First-principles data

Q: What does r2SCAN+rVV10 give for MnFeSi4 (P4/mmm)?
A: The electronic density of states near the Fermi level (within about 0.4 eV) is 0.369 states/eV per atom, the spin polarization around the Fermi energy is -14.54 % and the largest atomic spin magnetic moment is 0.772 μB.

Task: estimate the LDA result for AcScTeO6 (P312).
Answer: calculated maximum gap around the Fermi energy 2.921 eV and calculated energy gap between occupied and unoccupied states 2.921 eV

Q: What does r²SCAN give for Ru2Al3 (I4/mmm)?
A: The electronic density of states near the Fermi level (within about 0.4 eV) is 0.299 states/eV per atom.

Task: estimate the r²SCAN result for YScAs2O8 (I-4m2).
Answer: length of lattice vector a 6.917 Å and c-axis lattice parameter 6.192 Å